Simulation summary

According to transition-state theory on rev-vdW-DF2//r2SCAN+rVV10, the reaction CoCp(CO)2 → Co(CO)2* + C5H5* (CoCp(CO)2 = dicarbonyl(cyclopentadienyl)cobalt) on a-HfO2 with an OH site density of 6.7 sites/nm² (1.19 nm² supercell, gas pressure 10 Pa) (remark: this method missed its lab check on sticking probabilities; a lower path may exist; one patch of a glass that a learned potential made; the saddle may be that of another motion; with estimated vibrations) has a log10 of the rate constant of the reaction from the adsorbed state in s⁻¹ (250 °C) of -8.7. According to transition-state theory on ωB97M-V//r2SCAN+rVV10, the reaction O-H* + HfCl4 → O-HfCl3* + HCl at a full inhibitor layer of ethanol (bound by EtOH + OH* → C2H5O* + H2O; 3.4 per nm²), less one molecule per cell, on amorphous MoO3 with 4.1 OH per nm² (a model of molybdenum's native oxide) (1.46 nm² cell, gas at 10 Pa) (remark: not checked against measurements; from a constrained structure, not a true saddle; one patch of a glass that a learned potential made; the products lie above the transition state; with estimated vibrations) has a log10 of the rate constant of the reaction from the adsorbed state in s⁻¹ (250 °C) of 4.5. At the transition-state theory on rev-vdW-DF2//r2SCAN+rVV10 level, the reaction MoCl5 → MoCl4* + Cl* at a full inhibitor layer of butanethiol (bound by BuSH + OH* → C4H9S* + H2O; 3.8 per nm²), less one molecule per cell, on disordered RuO2 layer on Ru(0001), with 3.8 OH per nm² (a model of ruthenium's native oxide) (1.57 nm² cell, gas at 10 Pa) (remark: not checked against measurements; from a constrained structure, not a true saddle; its electronic state is in doubt; one patch of a glass that a learned potential made; the adsorbed precursor is ionized, so this holds only at about one per cell; the reference layer relaxed to a lower form; the top may be a constrained point on the way into the layer; with estimated vibrations) shows a log10 of the rate constant of the reaction from the adsorbed state in s⁻¹ (400 °C) of 9.4. At the transition-state theory on rev-vdW-DF2//r2SCAN+rVV10 level, the reaction O-[C6H15Si]* + Ru(EtCp)2 → O-Ru(EtCp)* + [C6H15Si]EtCp (Ru(EtCp)2 = bis(ethylcyclopentadienyl)ruthenium) at a full inhibitor layer of (tert-butyl)(dimethylamino)dimethylsilane (bound by SiMe2(tBu)(NMe2) + H* → SiC6H15* + C2H7N; 2.1 per nm²) on a-SiO2 with an OH site density of 4.1 sites/nm² (1.45 nm² supercell, gas pressure 10 Pa) (remark: not checked against measurements; from a constrained structure, not a true saddle; one patch of a glass that a learned potential made; the slab has a lower form; with estimated vibrations) shows a log10 of the rate constant of the reaction from the adsorbed state in s⁻¹ (250 °C) of -48.5.